Simulation summary

Q: What does PBEsol ΔSCF on r²SCAN+rVV10 geometries give for a surface Hf atom (bonded to 5 O, and to 2 O of the adsorbate; 0.9 Å below the adsorbate-free surface's top heavy atom; one of 2 alike) beside reacted O3 (split into O2 (on Hf) and O (on Hf and O)) on pristine (001) facet of m-HfO2 (coverage 0.95 per nm²) (remark: its lab check passed, but had no case like this; the surface is metastable, as it has a lower form; its calibration, in a metal, may not carry over; other products may be lower; less sure for a transition metal in a compound)?
A: The core-level Hf 4f7/2 binding energy (from the vacuum level of the adsorbate-free surface, calibrated to one measured line) is 21.83 eV.

Task: estimate the r2SCAN meta-GGA result for an O atom (bonded to 1 In, 1 Ga and 1 Zn; 3.46 Å from the defect) at interstitial H (charge +1; as a hydroxyl; nearest metals Ga at 2.4 Å, Ga at 2.5 Å, In at 2.5 Å, In at 2.6 Å and Zn at 3.3 Å) in InGaZnO4 in the amorphous state (remark: not checked against measurements; a learned potential made the glass; without the cell's charged background, about 0.2 eV higher per unit of positive charge; with the core hole its sign may differ).
Answer: initial-state O 1s binding-energy shift (relative to its element's mean in the defect-free film) 0.11 eV and initial-state O 1s binding-energy shift (relative to the same atom without the defect) 0.07 eV

Task: estimate the r²SCAN molecular dynamics result for one impact of a neutral 25 eV Ar atom on F-terminated Si(100)-(2×1) (one F per dimer atom) (incident along the normal, on a line that passes 1.31 Å from Si 2.5 Å below the top and 0.63 Å from Si 3.9 Å below the top, slab at 0 K, depths below the host's highest atom, negative above it) (remark: one trajectory, not a mean).
Answer: distance from the projectile to its nearest atom (at 37.4 fs) 2.67 Å, distance from the projectile to its nearest atom (at 43.9 fs) 2.26 Å, distance from the projectile to its nearest atom (at 54.1 fs) 1.79 Å, distance from the projectile to its nearest atom (at 69.5 fs) 1.81 Å, distance from the projectile to its nearest atom (at 215.6 fs) 2.40 Å and distance from the projectile to its nearest atom (at 377.6 fs) 2.88 Å

Q: What does DD-PBE0 on HSE06 geometries give for F on O's site next to interstitial F in alpha-quartz SiO2 [P3221] (charge -1, spin 1/2, about C1 symmetry, nucleus: O with 2 Si at 1.61 to 1.65 Å, 1.65 Å from the atom with the most spin) (remark: this charge is never the stable one)?
A: The isotropic ¹⁷O hyperfine coupling a is -55.2 MHz, the axial ¹⁷O hyperfine coupling b (A∥ = a + 2b) is -4.16 MHz, the quadrupole coupling eQVzz/h of ¹⁷O is -5.82 MHz and the net spin on the atom (in its Voronoi cell) is 0.027 electrons.

Q: What does harmonic transition-state theory on r²SCAN+rVV10//rev-vdW-DF2 give for the reaction Mo(acac)* → Mo* + acac* on Mo(321) (acac: acetylacetonate) (remark: the same calculation in rev-vdW-DF2 missed its lab check on barriers)?
A: The log10 of the forward rate constant in s⁻¹ (200 °C) is 6.6, the log10 of the forward rate constant in s⁻¹ (300 °C) is 7.8, the log10 of the forward rate constant in s⁻¹ (400 °C) is 8.7 and the log10 of the backward rate constant in s⁻¹ (300 °C, per site at unit coverages) is 8.3.

Q: What does optB88-vdW//rev-vdW-DF2 give for the reaction Al(CH3)Cl2* → Al(CH3)Cl* + Cl* on Ru(0001) (remark: the same calculation in rev-vdW-DF2 missed its lab check; a bond is so stretched that an adsorbate may be little more than its pieces; the path may not begin at the reactant's pose; no saddle, as the path falls straight to the products)?
A: The energy of the proposed path's top above the adsorbed reactant is 0.06 eV.